Computed values

Within PET-OMAD-S (machine-learned potential), HgBeS2 (P63mc) is found to have an E_form of -0.52 eV/atom.

Within PBE+D3(BJ), ScTe2As3Se (R3m) is found to have an E_form of -0.25 eV/atom.

Within PET-MAD-S 1.6 (machine-learned potential), TiAlN2 (R3m) is found to have an E_form of -1.51 eV/atom.

Within PBE+D3(BJ), VSeTe (P-6m2) (ordered, space group P-6m2, 5% unlike pairs) is found to have an E_form of -0.47 eV/atom.

Within LDA, CoBN2 (P-6m2) (remark: doubtful: it relaxed to a cell whose proportions differ from the given one's by over 8%) is found to have an E_form of -0.26 eV/atom.

CdHgZn2Se4 (P3m1) (ordered, space group P3m1, 10% unlike pairs) was studied in r2SCAN (remark: doubtful: it includes the strain energy of another functional's geometry), where its E_form equals -0.63 eV/atom.

Within AM05, Mn3Ga (Pm-3m) (remark: doubtful: it includes the strain energy of another functional's geometry) is found to have an E_form of 0.02 eV/atom.

Within PET-OMat-S (machine-learned potential), chalcopyrite CdSnAs2 (I-42d) is found to have an E_form of -0.12 eV/atom. When CdSnAs2 (I-42d) is measured, the formation enthalpy is -60.7 kJ/mol, or -0.157 eV/atom.

Within MACE-MPA-0 (machine-learned potential), dolomite-type SrB2SnO6 is found to have an E_form of -2.58 eV/atom.

BiSbTe2 (P3m1) was studied in vdW-DF-cx (remark: doubtful: it includes the strain energy of another functional's geometry), where its E_form equals -0.17 eV/atom.

Within PBE+D3(BJ), Rb2CdSe2O6 (R-3m) (remark: doubtful: it includes the strain energy of another functional's geometry) is found to have an E_form of -1.30 eV/atom.

LuCo2GeSi (I4mm) was studied in SCAN (remark: doubtful: it includes the strain energy of another functional's geometry), where its E_form equals -0.68 eV/atom.

Ti3IrSi4 (Pm) was studied in r²SCAN+rVV10 (remark: doubtful: it includes the strain energy of another functional's geometry), where its E_form equals -0.67 eV/atom.

LuScTi2O7 (C2/m) was studied in PBE (remark: doubtful: it includes the strain energy of another functional's geometry), where its E_form equals -3.32 eV/atom.

Si2GeSn (Pmm2) was studied in rSCAN (remark: doubtful: it includes the strain energy of another functional's geometry), where its E_form equals 0.11 eV/atom.

Sc2In2GaN5 (R3m) was studied in BLYP, where its E_form equals -0.70 eV/atom.

CoCu2 (P-3m1) was studied in WC, where its E_form equals 0.10 eV/atom.

HgNO3 (R3m) was studied in PBE+D3 (remark: doubtful: it includes the strain energy of another functional's geometry), where its E_form equals -0.16 eV/atom.

InAlS3 (C2/m) was studied in PBE, where its E_form equals -0.74 eV/atom.

V4Fe3AgO12 (R-3) was studied in PBE+U, where its E_form equals -1.96 eV/atom.

Mn2FeNbO6 (R3) was studied in PW91 (remark: not the ground state; doubtful: it includes the strain energy of another functional's geometry), where its E_form equals -1.77 eV/atom.

Ta2O5 (Pmm2) was studied in PBEsol (remark: doubtful: it includes the strain energy of another functional's geometry), where its E_form equals -2.98 eV/atom. Experimentally, Ta2O5 (phase not stated) has a formation enthalpy of -489 kcal/mol, or -3.029 eV/atom (298 K).

Mg6S5Te (P3m1) was studied in revPBE, where its E_form equals -1.31 eV/atom.

Ti2N2O (Cmc21) was studied in r2SCAN, where its E_form equals -2.07 eV/atom.